At the DFT (LDA) level, Ca5OS4 in #139 shows a mean electron mass of 0.41 electron masses. At the DFT-PBEsol level, LiAu7O4 in #12 shows a mean electron mass of 2.00 electron masses. At the DFT-r2SCAN level, Ti2ZrO6 in #71 (remark: doubtful) shows a mean electron mass of 1.58 electron masses. At the DFT-PBEsol level, HfSnO4 in #51 (-3% biaxial strain parallel to (100)) shows a mean electron mass of 0.80 electron masses. According to DFT-PBEsol, 27R-SiC in #160 (+2% [1-100] uniaxial strain, lateral dimensions fixed) has a mean electron mass of 0.39 electron masses. In experiments on unstrained SiC (phase not stated), the electron mass is 0.6 m_e (mean value). According to DFT-r2SCAN, Pb2ZrHfO6 in #160 has a mean electron mass of 0.37 electron masses. At the DFT (LDA) level, Sc2YAlN4 in #8 shows a mean electron mass of 0.26 electron masses. At the r2SCAN+D3(BJ) level, cinnabar (HgS) in #154 shows a mean electron mass of 0.55 electron masses. As measured, HgS (sphalerite, F-43m) has an electron mass of 0.045 m_e. At the PBE+D3(BJ) level, LiAgS in #216 shows a mean electron mass of 0.13 electron masses. According to DFT-PBE, LuF3 in #164 has a mean electron mass of 0.52 electron masses. At the DFT-PBEsol level, Cd3S2Se in Cm (-2.25% biaxial strain in the (100) plane) shows a mean electron mass of 0.09 electron masses. At the DFT (LDA) level, Cu2InGaO4 in #164 shows a mean electron mass of 0.46 electron masses.